Calculated properties

RPBE//r2SCAN+rVV10 run on hydroxylated α-cristobalite SiO₂(101) (single silanols, 4.9 OH/nm²), reaction O-GaEt2* + N2O → O-GaEt(OEt)* + N2 (oxidant's insertion; following O-H* + GaEt3 → O-GaEt2* + C2H6; the grafted Ga is bonded to one O and one OH of the surface), lateral cell size 1.63 nm² (remark: not checked against measurements) finished: transition-state energy above the adsorbed reactants = 1.72 eV, relative energy of the TS (separated reactants = 0) = 1.85 eV, E(TS) − E(adsorbed products) = 4.54 eV, overall energy barrier including desorption (largest rise from any state to a subsequent one) = 1.85 eV